Compound & Symmetry & Theory & Minimum optical phonon frequency ω_min at the Γ point (imaginary modes negative) [cm⁻¹] \\
\hline
Ga2AlP2As & P-3m1 & GFN1-xTB (tight binding) & 67.48 \\